Computed values

| formula | case | method | remark | distance from the attacked P to the leaving O [Å] | distance from the attacked P to the molecule's Br [Å] | distance from the molecule's Br to the transferred H [Å] | distance from the leaving O to the transferred H [Å] |
|---|---|---|---|---|---|---|---|
| Si32P4O74 supercell representing PSG with Si/P = 8 | reaction P-O + HBr → P-Br + H-O of one molecule with one P-O bond, in the product state for a representative 1.54 Å P–O bond, attacked P coordinated by 4 O, leaving O by 1 P and 1 Si at 157° to the bond | r2SCAN+rVV10 | the glass is a bond-switching model | 3.00 | 2.17 | 4.16 | 0.96 |